First-principles data

compound; space group; system; functional; near-Fermi-level density of states (DOS, window half-width ≈ 0.4 eV) [states/eV per atom]; spin polarisation near the Fermi level [%]; maximum site-projected spin moment [μB]; E(ε) − E(0) [meV atom⁻¹]; mean in-plane stress (negative in compression) [GPa]
MnFe11Ir4; Pm-3m; -0.8% biaxial strain in the (001) plane; DFT-r2SCAN; 0.565; -35.12; 3.535; 1.234; -1.919